Formula & Case & Theory & Ground-state q_Bader(As) [e] & Defect-induced change in the Bader charge on arsenic [e] \\
\hline
zinc-blende GaAs & Mg–Sn defect pair (Mg(Ga)–Sn(Ga)), charge 0, atom: As with 2 Ga at 2.43 Å, 1 Mg at 2.55 Å and 1 Sn at 2.57 Å, 2.6 Å from the defect & r2SCAN meta-GGA & -0.90 & -0.23 \\